Calculated properties

[r2SCAN ΔSCF on HSE06 geometries] amorphous HfO2 on amorphous SiO2, Hf atom (bonded to 5 O at 1.95 to 2.16 Å and 1 H at 2.04 Å; bonded to the added H; 0.6 Å into the amorphous HfO2 from the interface) at an O vacancy with added H (charge -1; 1.5 Å into the amorphous HfO2 from the interface) in a stack (remark: atoms' shifts narrowly missed their lab check; one small model of the interface; the frozen core made Hf's shifts 21% too large in test molecules): hafnium 4f binding energy minus its average over the interior of the amorphous HfO₂ lacking the defect = -0.22 eV